α-SnS, ultrathin sheet, N = 3 layers
functional: r²SCAN+rVV10
cleavage energy: 0.53 J/m²

Zr₂SSe₃ (space group Cm)
functional: r²SCAN+D3(BJ)
hole effective mass mh* harmonically averaged over directions: 0.391 m_0